| crystal | space group | case | functional | density of states within about 0.4 eV of the Fermi level [states/eV per atom] |
|---|---|---|---|---|
| ScTaC2 | P63/mmc, No. 194 | - | GGA-PBEsol | 0.198 |
| TiNb2TaC4 | P2/m | Sc substituting for Ta, 1 in 4 | r²SCAN | 0.308 |
| TiTaC | Imma, No. 74 | Ta_i^0, 24-atom simulation cell | GGA-PBEsol | 0.565 |
| TiVGe2Si2 | F222, No. 22 | Ge_Ti^0, 36-atom simulation cell | r2SCAN+rVV10+SOC | 0.397 |